{"compound": "WC-type MoN", "space_group": "P-6m2", "system": "(11-20) surface, 8.6 Å film", "method": "PET-OMAD-S (machine-learned potential)", "surface energy [J/m²]": 2.1}
{"compound": "BaAlSiH(11-20) surface", "space_group": "P3m1", "system": "6.5 Å slab", "method": "GGA-PBE", "remark": "doubtful: it includes the strain energy of another functional's geometry", "surface energy [J/m²]": 0.8}
{"compound": "Na3VO4(100) surface", "space_group": "I-42m", "system": "12.5 Å slab", "method": "GGA-PBEsol", "surface energy [J/m²]": 0.8}
{"compound": "ferroelectric orthorhombic HfO2(100) surface", "system": "5.2 Å slab", "method": "GGA-PBEsol", "remark": "doubtful: the cells may differ in a second way, such as a distortion that only some of them made, so their differences needn't come from the stated change", "surface energy [J/m²]": 1.4}
{"compound": "Y2Al3As2(001) surface", "space_group": "C2/m", "system": "14.0 Å slab", "method": "DFT-LDA", "remark": "doubtful: it includes the strain energy of another functional's geometry", "surface energy [J/m²]": 0.8}
{"compound": "TiN(110) surface", "system": "6.0 Å slab", "method": "PET-OMat-S (machine-learned potential)", "surface energy [J/m²]": 2.7}
{"compound": "CoAgSb2", "space_group": "P-3m1", "system": "(10-10) surface, 10.4 Å film", "method": "GGA-PBEsol", "remark": "doubtful: it includes the strain energy of another functional's geometry", "surface energy [J/m²]": 1.0}
{"compound": "TiZrCN(110) surface", "space_group": "P4/mmm", "system": "6.7 Å slab", "method": "SevenNet-0 (machine-learned potential)", "surface energy [J/m²]": 1.3}
{"compound": "Pd7Ga3", "space_group": "C2/m", "system": "(010) surface, 8.2 Å film", "method": "MACE-MPA-0 (machine-learned potential)", "surface energy [J/m²]": 1.4}
{"compound": "ordered AlAs0.4Sb0.6(100) surface", "space_group": "I-4m2", "system": "4.2 Å slab", "method": "GGA-PBE", "remark": "doubtful: it includes the strain energy of another functional's geometry", "surface energy [J/m²]": 0.5}
{"compound": "HfSnSe4(001) surface", "space_group": "I4_1/a", "system": "10.3 Å slab", "method": "PET-OMat-S (machine-learned potential)", "surface energy [J/m²]": 0.3}
{"compound": "ordered Sc0.5Al0.5N(110) surface", "space_group": "P4/mmm", "system": "8.6 Å slab", "method": "PET-OMat-S (machine-learned potential)", "surface energy [J/m²]": 1.0}
{"compound": "CoCu2(100) surface", "space_group": "I4/mmm", "system": "6.1 Å slab", "method": "MEAM (force field)", "surface energy [J/m²]": 1.6}
{"compound": "TiPtSi2(100) surface", "space_group": "Pmn2_1", "system": "8.1 Å slab", "method": "PW91", "remark": "doubtful: it includes the strain energy of another functional's geometry", "surface energy [J/m²]": 1.0}
{"compound": "CaF2-type CoSi2(111) surface", "system": "6.1 Å slab", "method": "WC", "remark": "doubtful: it includes the strain energy of another functional's geometry", "surface energy [J/m²]": 1.6}
{"compound": "HfMoN2(11-20) surface", "space_group": "P-6m2", "system": "6.0 Å slab", "method": "GGA-PBE", "remark": "doubtful: it includes the strain energy of another functional's geometry", "surface energy [J/m²]": 1.6}